Calculated properties

With DD-PBE0 on HSE06 geometries, we obtain for a defect pair of F substituting for N and Mn substituting for Ga in gallium nitride (GaN) (charge q = +2, electron spin 2, symmetry ≈ Cs) a combined contribution of all fluorine atoms to the net spin magnetisation of 0.06 electrons, a combined contribution of all gallium atoms to the net spin magnetisation of 0.09 electrons, a combined contribution of all manganese atoms to the net spin magnetisation of 3.82 electrons and a combined contribution of all nitrogen atoms to the net spin magnetisation of 0.03 electrons.